Computed values

r2SCAN run on monoclinic Ag2H6P2IBr in Pm, No. 6 finished: calculated density = 3.656 g cm⁻³, average nearest-neighbor distance = 1.792 Å, a = 4.318 Å, b-axis lattice constant = 6.420 Å, lattice constant c = 8.047 Å, conventional-cell β = 92.80 deg
PBEsol run on Ti2AlC in R-3m, -1% biaxial strain in the (11-20) plane (remark: without LO-TO splitting) finished: highest phonon wavenumber at q = 0 (without LO–TO splitting) = 682 1/cm
HSE06 run on monoclinic Sr2Zn2In2Al3Ga in C2, No. 5 finished: density of states within about 0.2 eV of the Fermi energy = 0.210 states/eV per atom
MACE-MPA-0 (machine-learned potential) run on hexagonal zirconium zinc gallium germanide Zr3ZnGa3Ge2 in P-62m, No. 189 finished: elastic tensor component C44 = 64.22 GPa, Poisson's ratio (Voigt–Reuss–Hill average) = 0.372
MS-B86bl run on cubic InSnBi intermetallic in F-43m, No. 216 finished: density of states within about 0.2 eV of the Fermi energy = 0.382 states/eV per atom, average Fermi velocity = 6.993 10⁵ m/s
PBEsol run on tetragonal HfTiIr4Zn2 intermetallic in P4/mmm, No. 123 finished: minimum optical phonon frequency ω_min at the Γ point (imaginary modes negative) = 78.85 1/cm
r2SCAN run on Ruddlesden-Popper Rb3Cd2Cl7 (remark: doubtful) finished: m_h* (harmonic average over directions) = 2.010 m0
HSE06 run on tetragonal TiRh2Al3 intermetallic in P4/mmm, No. 123 finished: compression modulus = 169 GPa
HISS run on tetragonal MgAu2GeO4 in I-4, No. 82, same cell size and shape as MgAg2GeO4 (remark: doubtful) finished: calculated band gap = 1.08 eV
GFN1-xTB (tight binding) run on Pb3SnSe4 in R-3m, -2% biaxial strain in the (0001) plane finished: energy difference ΔE with respect to the unstrained lattice = 5.405 meV/atom, mean in-plane normal stress in the tension-positive convention = -1.697 GPa
HSE06+BSE run on BaTiO3 in Amm2, +1.12% shear strain between [100] and [001] finished: ground-state direct-exciton binding energy = 0.502 eV, E_X (lowest bright state) = 3.832 eV, real part of the complex refractive index at 589 nm with excitonic effects = 2.403 [observed: unstrained BaTiO3 (orthorhombic, Amm2): refractive index 2.395 (at 589 nm, least principal value)]
PET-OMAD-S (machine-learned potential) run on hexagonal Pt3Ir3GeSi2 in P-62m, No. 189 (remark: without LO-TO splitting) finished: highest phonon wavenumber at q = 0 (without LO–TO splitting) = 414 1/cm
PBEsol run on Sn2OFBr in Cmme, +3.6% shear strain between [010] and [001] finished: minimum optical phonon frequency ω_min at the Γ point (imaginary modes negative) = 46.17 1/cm, ε_∞ (isotropic average) = 6.454, directionally averaged long-wavelength refractive index = 2.540
MS-PBEl run on tetragonal TiCu3Zn4 intermetallic in P4/mmm, No. 123 finished: density of states within about 0.2 eV of the Fermi energy = 0.496 states/eV per atom
HSE06 run on hexagonal rubidium cadmium chloride RbCdCl3 in P63/mmc, No. 194 finished: electron effective mass m* = 0.40 m0
r2SCAN+D3(BJ) run on rhombohedral beryllium cadmium zinc sulfide BeCd2ZnS4 in R3m, No. 160 finished: calculated band gap = 2.02 eV
vdW-DF3-opt2 run on trigonal strontium lanthanum palladium phosphide SrLaPd2P2 in P-3m1, No. 164 finished: mean atomic volume = 21.3 Å³ per atom
r2SCAN run on VNb3 in Fm-3m, on the lattice of TiNb3 finished: density of states within about 0.2 eV of the Fermi energy = 1.601 states/eV per atom, average Fermi velocity = 4.381 10⁵ m/s, Drude plasma energy ħω_p averaged over directions = 7.602 eV, ρ × λ (directional average) = 4.474 10⁻¹⁶ Ω m²
EAM (force field) run on WPd3Cu2 in P4/mmm (remark: doubtful: it relaxed to a cell whose proportions differ from the given one's by over 8%) finished: compression modulus = 156 GPa
HSE06 run on tetragonal Pt2Ag2Zn intermetallic in I4/mmm, No. 139 finished: elastic tensor component C33 = 163.3 GPa, elastic tensor component C44 = 68.66 GPa, Poisson's ratio (Voigt–Reuss–Hill average) = 0.356, speed of sound (longitudinal, polycrystalline) = 3.800 km s⁻¹, transverse acoustic velocity v_T in polycrystalline form = 1.796 km s⁻¹, elastic Debye temperature θ_D = 240.3 K
HSE06 run on tetragonal Rb2Sc2F4Br3Cl in I4mm, No. 107 finished: m_h* (harmonic average over directions) = 1.540 m0, G_VRH = 21.96 GPa, Hill-averaged Young's modulus = 55.84 GPa, highest Γ-point phonon frequency of the simulation cell = 549.9 1/cm, mixing enthalpy with respect to P4/mmm RbScF2Cl2 and P4/mmm RbScF2Br2 = 1.916 meV/atom, Poisson's ratio (Voigt–Reuss–Hill average) = 0.272
PET-OMat-S+D3(BJ) (machine-learned potential) run on monoclinic BeMg3SeTeS2 in Cm, No. 8 finished: mean atomic volume = 23.1 Å³ per atom
r2SCAN run on orthorhombic tantalum vanadium iridium oxide TaVIr2O8 in Immm, No. 71 finished: mean atomic volume = 10.8 Å³ per atom
LDA run on orthorhombic K4SiGeP4 in I222, No. 23 (remark: without LO-TO splitting) finished: highest phonon wavenumber at q = 0 (without LO–TO splitting) = 454 1/cm